{"formula": "Zn2SiO4-III", "sg": "Pnma", "xc": "PBEsol", "softest optical mode frequency at q = 0 (negative if unstable) [cm^-1]": 65.76, "average high-frequency dielectric constant": 3.239, "n∞ (orientational average)": 1.800, "experiment": "Zn2SiO4 (rhombohedral, R-3): refractive index = 1.71 (anisotropic)"}
{"formula": "Ta2SiGe3", "sg": "C2", "xc": "PBEsol", "longitudinal sound velocity vl (polycrystalline) [km/s]": 5.184, "aggregate shear-wave velocity VS [km/s]": 2.943, "Debye characteristic temperature from elastic data [K]": 390.5}
{"formula": "Li2CdTiO4", "sg": "I-4", "xc": "r2SCAN", "harmonic mean of the directional hole effective masses [m_0]": 2.547, "highest zone-center phonon frequency of the computed cell [cm^-1]": 730.2}
{"formula": "Ti2Mo2GeSi", "sg": "P4mm", "xc": "MACE-MPA-0 (machine-learned potential)", "remark": "doubtful: the cell is unstable against strain in DFT", "Hill-averaged shear modulus GH [GPa]": 50.24, "Young's modulus (Voigt–Reuss–Hill average) [GPa]": 139.4, "C11 [GPa]": 254.7, "C12 [GPa]": 248.9, "C13 [GPa]": 118.7, "C33 [GPa]": 384.3}
{"formula": "ordered TiCd0.75Hg0.25", "sg": "I4/mmm", "xc": "PBEsol", "calculated energy band gap [eV]": 0.00}
{"formula": "Ca2Co2Ge2C", "sg": "C2/m", "xc": "HSE06", "average DOS within approximately ±0.2 eV of the Fermi level [states/eV per atom]": 0.405}
{"formula": "ZrTiV2O8", "sg": "P1", "xc": "HISS", "maximum spin magnetic moment on a single atom [μB]": 0.837}
{"formula": "ordered RhIn0.2Al0.8", "sg": "P4/mmm", "xc": "MACE-MPA-0 (machine-learned potential)", "mean atomic volume [Å^3/atom]": 14.2}